According to r2SCAN meta-GGA, the Ag-Co-Zn-Ga compound AgCoZnGa [F-43m] has a magnetic moment of 0.38 μB/atom.